Computed values

When IrLa4O7 (space group #12) is calculated with r2SCAN, for the best-conducting or the mean polarisation, the first plasmon energy Ep (best-conducting or mean polarisation) is 1.54 eV.
We ran r2SCAN+rVV10, for the best-conducting or the mean polarisation on NdPrTe2 (space group #123) (remark: above a zero of ε1 at 2.09 eV that is too damped to count) and found that its first plasmon energy Ep (best-conducting or mean polarisation) is 10.31 eV.
We ran r2SCAN+rVV10, for the best-conducting or the mean polarisation on ScMg2S3 (space group #194) (remark: above a zero of ε1 at 0.36 eV that is too damped to count) and found that its first plasmon energy Ep (best-conducting or mean polarisation) is 1.52 eV.
When MnHg2In4Sn2 (space group P2/m) (wavelength: 633, thickness: 10) is calculated with r2SCAN, for the best-conducting or the mean polarisation, the first plasmon energy Ep (best-conducting or mean polarisation) is 11.48 eV.
We ran r2SCAN, for the best-conducting or the mean polarisation on Li2Hf3N4 (space group R-3m) and found that its first plasmon energy Ep (best-conducting or mean polarisation) is 2.60 eV.
We ran r2SCAN+rVV10, for the best-conducting or the mean polarisation on CuSrPF (space group #123) and found that its first plasmon energy Ep (best-conducting or mean polarisation) is 1.15 eV.
We ran r2SCAN, for the best-conducting or the mean polarisation on CaAu (space group Pm-3m) (remark: above a zero of ε1 at 2.31 eV that is too damped to count) and found that its first plasmon energy Ep (best-conducting or mean polarisation) is 10.83 eV.
We ran r2SCAN, for the best-conducting or the mean polarisation on NbSrO3 (space group #74) and found that its first plasmon energy Ep (best-conducting or mean polarisation) is 2.22 eV.
We ran r2SCAN, for the best-conducting or the mean polarisation on Zn5Sr (space group #191) (remark: above a zero of ε1 at 1.42 eV that is too damped to count) and found that its first plasmon energy Ep (best-conducting or mean polarisation) is 11.57 eV.
When PbCd (space group #109) is calculated with r2SCAN, for the best-conducting or the mean polarisation, the first plasmon energy Ep (best-conducting or mean polarisation) is 9.89 eV.
We ran r2SCAN, for the best-conducting or the mean polarisation on Pu2C3-type Th2C3 (remark: above a zero of ε1 at 0.24 eV that is too damped to count) and found that its first plasmon energy Ep (best-conducting or mean polarisation) is 15.23 eV.
When C20H56Br (space group #5) (wavelength: 633, thickness: 10) is calculated with r2SCAN, for the best-conducting or the mean polarisation, the first plasmon energy Ep (best-conducting or mean polarisation) is 2.17 eV.
We ran r2SCAN, for the best-conducting or the mean polarisation on Y5Sn2Se5 (space group I4/mmm) (remark: above a zero of ε1 at 2.04 eV that is too damped to count) and found that its first plasmon energy Ep (best-conducting or mean polarisation) is 16.17 eV.
We ran r2SCAN, for the best-conducting or the mean polarisation on Ga5N4 (space group #156) (remark: above a zero of ε1 at 1.42 eV that is too damped to count) and found that its first plasmon energy Ep (best-conducting or mean polarisation) is 18.44 eV.
When WRb12O6 (space group #148) is calculated with r2SCAN, for the best-conducting or the mean polarisation, the first plasmon energy Ep (best-conducting or mean polarisation) is 1.97 eV.
We ran r2SCAN, for the best-conducting or the mean polarisation on IrMgLaSr2 (space group #123) (remark: above a zero of ε1 at 1.73 eV that is too damped to count) and found that its first plasmon energy Ep (best-conducting or mean polarisation) is 9.97 eV.
We ran r2SCAN+rVV10, for the best-conducting or the mean polarisation on La2Ba3Ge2Se4 (space group #160) (remark: above a zero of ε1 at 0.83 eV that is too damped to count) and found that its first plasmon energy Ep (best-conducting or mean polarisation) is 11.51 eV.
We ran r2SCAN, for the best-conducting or the mean polarisation on Sc2Ca4O5 (space group #164) and found that its first plasmon energy Ep (best-conducting or mean polarisation) is 2.79 eV.
When Zr2ScN3 (space group #194) is calculated with r2SCAN+rVV10, for the best-conducting or the mean polarisation (remark: above a zero of ε1 at 2.52 eV that is too damped to count), the first plasmon energy Ep (best-conducting or mean polarisation) is 14.75 eV.
When TaTl3S2 (space group #187) is calculated with r2SCAN+rVV10, for the best-conducting or the mean polarisation (remark: above a zero of ε1 at 4.67 eV that is too damped to count), the first plasmon energy Ep (best-conducting or mean polarisation) is 10.46 eV.
When Cu21OTe16 (space group #6) (wavelength: 633, thickness: 10) is calculated with PBEsol, for the best-conducting or the mean polarisation (remark: above a zero of ε1 at 1.88 eV that is too damped to count), the first plasmon energy Ep (best-conducting or mean polarisation) is 15.53 eV.
When Nb2Zr3 (space group #166) is calculated with r2SCAN, for the best-conducting or the mean polarisation (remark: above a zero of ε1 at 2.14 eV that is too damped to count), the first plasmon energy Ep (best-conducting or mean polarisation) is 9.93 eV.
We ran r2SCAN+rVV10, for the best-conducting or the mean polarisation on AlZrTe (space group P4/nmm) (remark: above a zero of ε1 at 1.52 eV that is too damped to count) and found that its first plasmon energy Ep (best-conducting or mean polarisation) is 17.40 eV.
We ran r2SCAN, for the best-conducting or the mean polarisation on HfNb2S9 (space group P21/m) (remark: above a zero of ε1 at 2.79 eV that is too damped to count) and found that its first plasmon energy Ep (best-conducting or mean polarisation) is 21.08 eV.
When TiZr2Lu5N8 (space group #12) is calculated with r2SCAN, for the best-conducting or the mean polarisation, the first plasmon energy Ep (best-conducting or mean polarisation) is 1.95 eV.
We ran r2SCAN, for the best-conducting or the mean polarisation on Li2CrTi9N12 (space group Cmmm) (wavelength: 633, thickness: 10) (remark: above a zero of ε1 at 1.65 eV that is too damped to count) and found that its first plasmon energy Ep (best-conducting or mean polarisation) is 12.36 eV.
When ScTb3BaLi2Te6 (space group #160) is calculated with r2SCAN, for the best-conducting or the mean polarisation (remark: above a zero of ε1 at 1.76 eV that is too damped to count), the first plasmon energy Ep (best-conducting or mean polarisation) is 14.08 eV.
When RbTe2 (space group #139) is calculated with r2SCAN, for the best-conducting or the mean polarisation, the first plasmon energy Ep (best-conducting or mean polarisation) is 4.09 eV.
We ran r2SCAN, for the best-conducting or the mean polarisation on Rb3C6F2 (space group P-3m1) and found that its first plasmon energy Ep (best-conducting or mean polarisation) is 2.39 eV.
We ran r2SCAN, for the best-conducting or the mean polarisation on Ga4ZnMg2 (space group #139) and found that its first plasmon energy Ep (best-conducting or mean polarisation) is 13.53 eV.
We ran r2SCAN, for the best-conducting or the mean polarisation on NiLa4Te4 (space group #215) (remark: above a zero of ε1 at 1.67 eV that is too damped to count) and found that its first plasmon energy Ep (best-conducting or mean polarisation) is 10.59 eV.
When TiLaN2 (space group #129) is calculated with r2SCAN+rVV10, for the best-conducting or the mean polarisation (remark: above a zero of ε1 at 0.69 eV that is too damped to count), the first plasmon energy Ep (best-conducting or mean polarisation) is 2.20 eV.